* Tutton salt Tl2Zn(SO4)2·6H2O: r2SCAN electrons per atom (filled shells, Tl 6s) 2.0, band centre from the valence band top (filled shells, Tl 6s) -2.20 eV, electrons per atom (filled shells, Tl 6p) 0.4, band centre from the valence band top (filled shells, Tl 6p) -2.91 eV, electrons per atom (filled shells, Zn 3d) 10, band centre from the valence band top (filled shells, Zn 3d) -3.55 eV
* Y5PtSb2 [Pnma, no. 62]: r²SCAN+rVV10 site moments (Pt) 0.03 μB
* Sr8PdPtAu2 [P2/m, no. 10]: r2SCAN shear modulus 11.4 GPa, Young's modulus 29.5 GPa, Poisson ratio 0.30, density 4.83 g/cm³, hydrostatic bulk modulus 24.0 GPa, universal anisotropy index 0.32
* Ba2YTe3 [C2/m, no. 12]: r²SCAN+rVV10 states at the Fermi level per eV per atom of its element (Ba 5d) 0.50, states at the Fermi level per eV per atom of its element (Y 4d) 0.89, states at the Fermi level per eV per atom of its element (Te 5s) 0.002, states at the Fermi level per eV per atom of its element (Te 5p) 0.048
* C12H10N2O4S [P-1]: r²SCAN+rVV10 energy above hull 361 meV/atom, cohesive energy 4.97 eV/atom, density 1.63 g/cm³
* Ca2Mn(BO3)2 [C2/m, no. 12]: r²SCAN+U nearest neighbours (B–O) 1.36 Å, nearest neighbours (Mn–O) 2.15 Å, nearest neighbours (Ca–O) 2.45 Å
* C15H17ClN2O [P-1, no. 2]: r²SCAN+rVV10 electrons per atom (filled shells, N 2p) 3.5, band centre from the valence band top (filled shells, N 2p) -6.82 eV, electrons per atom (filled shells, Cl 3p) 5.7, band centre from the valence band top (filled shells, Cl 3p) -1.84 eV
* Zr6CI12 [R-3, no. 148]: r²SCAN+rVV10 shifted to the HSE06 gap calculated onset above band gap 0.12 eV, onset of direct absorption at 10 per μm 1.44 eV, direct absorption at 589 nm 11 per μm, efficiency of an ideal solar cell 0.5 μm thick by direct absorption 18.3 %
* Mg3Rh2PdIn3 [P-62m, no. 189]: r2SCAN field gradient Vzz (Pd) 2.16 ×10²¹ V/m², field gradient's asymmetry (Pd) 0.00, quadrupole coupling size (Pd) 34.4 MHz, highest NQR line (Pd) 10.3 MHz, field gradient Vzz (In) -6.89 ×10²¹ V/m², field gradient's asymmetry (In) 0.65
* Cs3CrSe4 [Aem2, no. 39]: r²SCAN+rVV10 nearest neighbours (Cr–Se) 2.25 Å, nearest neighbours (Cs–Se) 3.45 Å
* La3Rh3Bi4 [I-43d, no. 220]: r²SCAN+rVV10 density 10.1 g/cm³
* AlAsS4 [P-42c]: r²SCAN+rVV10 mean Bader charge (Al) 2.35 e, mean Bader charge (As) 1.17 e, mean Bader charge (S) -0.88 e